* sodium nickel oxide (space group P2<sub>1</sub>/c, No. 14): PBEsol net magnetic moment 0.25 μB per atom
* ZrWCoSi2 (space group I-4m2), +3% biaxial strain in the (110) plane: BEEF-vdW net magnetic moment 0.31 μB per atom